First-principles data

* Co (P6₃/mmc, no. 194), (0001) cleavage through a layer of substitutional Se on Co sites, 4.78 Se per nm² or 1 per 4 primitive cells of the plane, neutral cell, cut between atomic planes 1.98 Å apart: RPBE on rescaled PBEsol geometries (remark: not checked against measurements) change in the rigid work of separation per Se atom (from the pure crystal's) -1.79 eV, peak traction (in rigid separation, estimated at PBEsol's peak opening) 20.1 GPa, relative change in the peak traction (from the pure crystal's, estimated at PBEsol's peak opening) -30.6 %